{"compound": "Mg_Al–V_N complex at the 180° (10-10) domain wall in wurtzite AlN", "system": "IDB* zigzag inversion boundary, net charge +2 on the defect, crystal coordinates (0.333, 0.667, 0) and (-0.333, 0.333, 0) in the non-polar parent cell, defect density on the wall 1 per 93 Å², wall moving as a whole flat front", "method": "PBEsol on r2SCAN+rVV10 geometries", "remark": "not checked against measurements", "Eb of the pristine domain wall (same wall area) [eV]": 2.868}
{"compound": "Sn-for-Nb substitution at a (11-20)-plane 180° domain wall in the R3c phase of LiNbO3", "system": "Y wall, defect charge -1, fractional position (0.5, 0.5, 0.5) in the non-polar parent's rhombohedral cell, areal density one defect per 82 Å²", "method": "HSE06 on r2SCAN+rVV10 geometries", "remark": "not checked against measurements", "Eb of the pristine domain wall (same wall area) [eV]": 0.219}
{"compound": "vacancy of O at the 180° domain wall on (11-20) in R3c LiNbO3", "system": "Y wall, defect charge +2, fractional position (0.875, 0.25, 0.625) in the non-polar parent's rhombohedral cell, areal density one defect per 82 Å²", "method": "r2SCAN on r2SCAN+rVV10 geometries", "remark": "not checked against measurements", "Eb of the pristine domain wall (same wall area) [eV]": 0.214}
{"compound": "La impurity replacing Hf at the 180° DW on (100) in the polar o-phase (Pca2_1) of HfO2", "system": "unflipped tetragonal distortion, zero polar-layer shift across the wall, q = -1, defect at x = 0, y = 0, z = 0 of the nonpolar parent cell, areal density 1/(51 Å²) on the wall, wall migration with oxygen remaining in the same tetrahedral hole", "method": "LDA on r2SCAN+rVV10 geometries", "remark": "not checked against measurements; depends on the cell's width", "Eb of the pristine domain wall (same wall area) [eV]": 0.316}